A (301)-oriented surface of CaPr2Sn2 (P4/mbm, tetragonal) was studied in r2SCAN, where its work function φ equals 3.33 eV.

Within r2SCAN, the (131) surface of Ti2TaC2 (C2/c) is found to have a work function φ of 3.91 eV.

Within r2SCAN, a (10-12)-oriented surface of AlN2Ti3 (P63/mmc, hexagonal) is found to have a work function φ of 3.47 eV.

Within r2SCAN, a (11-22)-oriented surface of HfZr7 (P-6m2, hexagonal) is found to have a work function φ of 3.32 eV.

A (321)-oriented surface of BaHg (Pm-3m, cubic) was studied in r2SCAN, where its work function φ equals 2.43 eV.

A (10-12)-oriented surface of AlC3Nb4 MAX phase was studied in r2SCAN, where its work function φ equals 3.53 eV.

Within r2SCAN, a (001)-oriented surface of Pt6Si5 (P21/m, monoclinic) is found to have a work function φ of 5.11 eV.

Within r2SCAN, a (210)-oriented surface of PbPdSr (Pnma, orthorhombic) is found to have a work function φ of 3.17 eV.

Within r2SCAN, a (0001)-oriented surface of NZr6 (P-31m, trigonal) is found to have a work function φ of 4.27 eV.

Within r2SCAN, a (101)-oriented surface of Cu2Ga5La (Immm, orthorhombic) is found to have a work function φ of 3.66 eV.

The (100) surface of TaRh2 (Pnma) was studied in r2SCAN, where its work function φ equals 4.22 eV.

A (0001)-oriented surface of BRh6Sn4 (P63/mmc, hexagonal) was studied in r2SCAN, where its work function φ equals 4.65 eV.

A (001)-oriented surface of CaLa2Sb2 (I4/mmm, tetragonal) was studied in r2SCAN+rVV10, where its work function φ equals 3.00 eV.

A (0001)-oriented surface of B2Fe7Sc3 (R-3m, rhombohedral) was studied in r2SCAN, where its work function φ equals 3.08 eV.

A (11-20)-oriented surface of NiAs-type manganese antimonide was studied in r2SCAN, where its work function φ equals 4.53 eV.

Within r2SCAN, a (001)-oriented surface of orthorhombic nickel germanide (non-spin-polarized) is found to have a work function φ of 4.56 eV.

A (221)-oriented surface of IrMg6 (Cmcm, orthorhombic) was studied in r2SCAN, where its work function φ equals 3.62 eV.

A (101)-oriented surface of Fe5Ir (Cmmm, orthorhombic) was studied in r2SCAN, where its work function φ equals 3.95 eV.

Within r2SCAN, the (210) surface of CoRhAs (Pnma) is found to have a work function φ of 4.64 eV.

Within r2SCAN+rVV10, a (133)-oriented surface of SiW2 (Fddd, orthorhombic) is found to have a work function φ of 4.48 eV.

A (100)-oriented surface of B3C2La2 (Cmmm, orthorhombic) was studied in r2SCAN, where its work function φ equals 3.09 eV.

A (21-30)-oriented surface of Ag3BaCd2 (P6/mmm, hexagonal) was studied in r2SCAN, where its work function φ equals 3.04 eV.

Within r2SCAN, the (001) surface of AlGe (P-1) is found to have a work function φ of 4.13 eV.

Within r2SCAN, the (001) surface of Er3Ni6Sn5 (Immm) (no spin) is found to have a work function φ of 3.71 eV.